Simulation summary

monoclinic CdPd7Si4 in Cm, monoclinic, middle pair
functional: GGA-PBE
remark: doubtful: the cells may differ in a second way, such as a distortion that only some of them made, so their differences needn't come from the stated change
density of states within about 0.4 eV of the Fermi level: 0.308 states/eV per atom

triclinic Hf4Zr4C3N5 in P1, triclinic, neutral zirconium vacancy (V_Zr) (site 2 of 4), 32-atom cell, from the pure elements
functional: GGA-PBE
remark: doubtful: it includes the strain energy of another functional's geometry
formation energy: 4.35 eV

VTaC2 in P-6
functional: PET-OMAD-S (machine-learned potential)
volume: 11.0 Å³ per atom

Si6ON7 in Pm, far pair
functional: GGA-PBE
remark: doubtful: it includes the strain energy of another functional's geometry
interaction energy of the pair (negative for attraction): -1.292 eV

Ba2In2O5 in Ima2, neutral In vacancy (4-fold site), 36-atom cell, from the pure elements
functional: DFT-LDA
remark: doubtful: it includes the strain energy of another functional's geometry
formation energy: 7.32 eV

rhombohedral MgHgZn3S5(11-20) slab in R3m, rhombohedral, 7.8 Å film
functional: PET-OMAD-S (machine-learned potential)
surface energy: 0.41 J/m²

monoclinic ordered Hf0.5Zr0.5Si(010) slab in P2_1/m, monoclinic, 3.8 Å film
functional: GGA-PBE
work function: 3.93 eV

monoclinic HfZrTiGeO8 in P2, monoclinic
functional: r²SCAN
remark: doubtful
electron effective mass: 1.27 electron masses

monoclinic Hf2ZrTiS8 in P2/m, monoclinic
functional: PBE+D3(BJ)
formation energy: -1.61 eV per atom

Ga4As2BrCl in Pm
functional: DFT-LDA
volume: 26.0 Å³ per atom

Cd3S2Se in P3m1, (11-20) surface, 8.5 Å film
functional: GGA-PBEsol
remark: doubtful: it includes the strain energy of another functional's geometry
surface energy: 0.45 J/m²

trigonal InAlAsSb in P3m1, trigonal, neutral indium vacancy (V_In) (next to 4 As), 36-atom cell
functional: GGA-PBEsol
computed gap between filled and empty levels: 0.000 eV

monoclinic NbZrS2Te2 in P2/m, monoclinic
functional: r2SCAN+D3(BJ)
lattice constant a: 6.313 Å
lattice constant b: 3.612 Å
lattice constant c: 6.518 Å
density: 5.654 g/cm³
mean distance to the nearest neighbour: 2.609 Å
β of the conventional cell: 95.83 °

CuAu-ordered Ga2PAs in P-4m2
functional: GGA-PBEsol
volume: 21.8 Å³ per atom

rhombohedral InAlO3 in R32, rhombohedral
functional: vdW-DF-cx
electron effective mass: 0.24 electron masses

AgO in P42/mmc, neutral O vacancy, 32-atom cell, O-rich
functional: SevenNet-l3i5 (machine-learned potential)
formation energy: 0.52 eV

monoclinic CrPt3Se8 in P2/m, monoclinic, 2D sheet, 2 layers
functional: DFT-LDA
density of states within about 0.2 eV of the Fermi level: 0.305 states/eV per atom
spin polarisation near the Fermi level: 44.93 %
largest spin moment on one atom: 2.521 μB

triclinic CsK3Se5S in P1, triclinic
functional: GGA-PBEsol
remark: doubtful
hole mass (harmonic mean over directions): 1.831 m_e

cubic Ba2GaVO6 in Fm-3m, cubic
functional: PBEsol+U
remark: doubtful
hole mass (harmonic mean over directions): 1.276 m_e

trigonal CdH2O2 in P-3m1, trigonal, neutral oxygen vacancy (V_O), 30-atom cell, from the pure elements
functional: DFT-LDA
remark: doubtful: it includes the strain energy of another functional's geometry
formation energy: 3.80 eV

monoclinic PtCu2Al2(001) slab in C2/m, monoclinic, 4.5 Å film
functional: r²SCAN
work function: 4.08 eV

orthorhombic WMoGe2Si2 in Amm2, orthorhombic, neutral silicon vacancy (V_Si) (next to 3 Ge, 3 Mo, 2 Si and 2 W), 36-atom cell, from the pure elements
functional: r²SCAN
formation energy: 2.37 eV

tetragonal ordered RbCl0.5Br0.5 in P4/mmm, tetragonal
functional: PBE+D3
highest zone-centre vibration of the computed cell: 94.62 cm⁻¹

brookite TiO2(010) slab, 13.9 Å film
functional: rigid-ion Morse (force field)
surface energy: 2.01 J/m²
expt.: TiO2 (brookite, Pbca): mean surface energy = 1 J/m² (calorimetry)